Simulation summary

intermetallic MnAlSn in Pnma (+0.8% biaxial strain in the (001) plane) was studied in DFT (PBEsol), where its strain-induced change in total energy equals 1.001 meV per atom and its mean in-plane stress σ∥ (positive = tensile) equals 1.315 GPa.
Ti5MoCo4 in P4/mmm (-1.5% biaxial strain in the (110) plane) was studied in MACE-MPA-0 (machine-learned potential), where its strain-induced change in total energy equals 4.162 meV per atom and its mean in-plane stress σ∥ (positive = tensile) equals -3.347 GPa.